Crystal	Symmetry	Case	Method	Volume [Å³/atom]
CsCaH3	Pm-3m	-	PBE+D3(BJ)	19.2
D022 titanium trialuminide	-	at a pressure of 9 GPa	PBEsol	14.5